Simulation summary

Ti3MoMn4 [No. 123] by r2SCAN -> largest magnetic moment from the spin density integrated over an atomic sphere 1.80 Bohr magnetons
CuCrHfS4 [No. 3] by r2SCAN -> largest magnetic moment from the spin density integrated over an atomic sphere 2.78 Bohr magnetons